Computed values

| Compound | Case | Method | Remark | Result |
|---|---|---|---|---|
| In-Ga-Zn oxide (amorphous, 3:1:2 metal atomic ratio) | O atom (bonded to 1 In and 2 Zn; 3.45 Å from the defect) at an O vacancy (charge +2; the missing O was bonded to 1 In, 1 Ga and 2 Zn; nearest metals Ga at 1.9 Å, In at 2.4 Å, Zn at 2.4 Å, Zn at 2.9 Å and Zn at 3.0 Å) | r2SCAN meta-GGA | such values missed their lab check; a learned potential made the glass; includes a lasting rearrangement of the glass | ¹⁷O quadrupolar coupling constant C_Q 4.33 MHz; ηQ 0.24 |
| non-crystalline silicon oxycarbide containing 9 atom % C but no H (simulation cell Si₄₂C₁₀O₆₄) | reaction Si-O + H2 → Si-H + H-O of one molecule with one Si-O bond, at one 1.68 Å bond picked for a low product, with the attacked Si bonded to 3 O and 1 C, and the leaving O to 2 Si at an angle of 125° to the bond, with the molecule beside it, before it reacts | r2SCAN+rVV10 | the glass is a bond-switching model | Si(attacked)–O(leaving) distance 1.68 Å; separation between the Si under attack and the incoming molecule's attacking H 3.93 Å; H–H separation between the attacking and transferring atoms of the molecule 0.75 Å; separation between the departing oxygen and the hydrogen being transferred 2.89 Å |
| otherwise pristine Si(001)-2×1 surface except for one Ge atom located just underneath the site | reaction H* + H* → H2(g) (recombinative desorption) at the two atoms of one dimer (Si-H and Si-H), 2.36 nm² simulation cell | HSE06-D3(BJ)//r2SCAN+rVV10 | not checked against measurements | energy change of reaction, final state = separated products 2.02 eV; surface reaction energy excluding product desorption 1.93 eV; product desorption energy 0.10 eV |
| single In atom on a freestanding h-BN sheet, one layer thick, with one B atom removed | - | HSE06+rVV10 on r2SCAN+rVV10 geometries | the same calculation in r2SCAN+rVV10 missed its lab check | adsorption energy at the most stable site, relative to the isolated atom (positive = bound) 6.24 eV; ETS (through-sheet penetration, free atom = 0) -5.11 eV; lowest-energy-site energy with respect to an adatom on the pristine monolayer -5.94 eV; saddle-point energy for permeation through the sheet, relative to an adatom on the pristine sheet -4.81 eV |